EAM (force field) gives Ti3W4 (Fmmm) (under uniaxial strain of -0.8% in the [001] direction) a strain energy per atom of 0.817 meV per atom and a longitudinal stress in uniaxial tension (+) or compression (−) of -2.025 GPa.
GGA-PBEsol predicts that anti-La2O3-type Mg3Sb2 ((11-20) plane strained biaxially by +0.5%) has a strain energy per atom of 0.315 meV per atom and a mean in-plane stress (negative in compression) of 0.392 GPa.
DFT-LDA predicts that Sr2TiCoO6 (P4/mmm) (+4.5% uniaxial strain along [001], other dimensions held) has a density of states N(E) averaged over approximately E_F ± 0.2 eV of 0.522 states/eV per atom and a degree of spin polarisation around E_F of -89.01 %.
RPBE predicts that Hg5S3Te2 (I4/mmm) has a density of states N(E) averaged over approximately E_F ± 0.2 eV of 0.386 states/eV per atom.